Simulation summary

| compound | space group | method | average volume per atom [A^3/atom] |
|---|---|---|---|
| spinel CoNi2S4 | Fd-3m | GGA-PBEsol | 14.1 |